Computed values

Formula; Case; Theory; Remark; Bond distance of the new Ru-N bond in the final state [angstrom]
a-Si₃N₄ surface bearing 4.3 NH₂ groups and 4.3 NH groups per nm²; reaction N-H* + Ru(acac)2(CO)2 → N-Ru(acac)(CO)2* + Hacac (Ru(acac)2(CO)2 = bis(acetylacetonato)dicarbonylruthenium), 2.33 nm² of surface per supercell; r²SCAN+rVV10; "its edge-sharing tetrahedra may be unusually reactive; one patch of a glass that a learned potential made; the slab has a lower form"; 1.94